First-principles data

1. K₆Si₂O₇ [P2₁/c]: r2SCAN+rVV10 formation energy -2.40 eV per atom
2. Rb₂K₃PuCl₈ [C2/m]: r2SCAN+rVV10 formation energy -2.33 eV per atom
3. SrCa₃S₄ [Pm3̄m]: r2SCAN+rVV10 formation energy -2.46 eV per atom
4. (CNCl)₂(CO₂) [C2/m]: r2SCAN+D4 formation energy -0.24 eV per atom
5. Na₂TlSbTe₄ [I4̄2m]: r2SCAN+rVV10 formation energy -0.50 eV per atom
6. CaIr2Zn2 [P4/nmm]: DFT (r2SCAN) formation energy -0.24 eV per atom
7. Rb₂CaH₄ [I4/mmm]: DFT (r2SCAN) formation energy -0.43 eV per atom
8. CuFeCl₄ [Cmcm]: r2SCAN+U+rVV10 formation energy -0.88 eV per atom
9. IrPt₂B₂H [P6₃/mmc], no spin: DFT (r2SCAN) formation energy 0.16 eV per atom
10. Rb₂AgRuCl₆ [C2/m]: r2SCAN+rVV10 formation energy -1.41 eV per atom
11. K₃BiO₄ [Pmn2₁]: DFT (PBE) formation energy -1.29 eV per atom
12. CdInS₂Cl [Pmmn], no spin: rev-vdW-DF2 formation energy -0.75 eV per atom
13. KRh₂Te₂ [I4/mmm]: r2SCAN+rVV10 formation energy -0.51 eV per atom
14. Fe₃AlGe₂ [P6/mmm]: DFT (r2SCAN) formation energy -0.08 eV per atom
15. RbZnBi [P6₃/mmc]: DFT (r2SCAN) formation energy -0.38 eV per atom
16. LaAuSn [F-43m]: DFT (r2SCAN) formation energy -0.95 eV per atom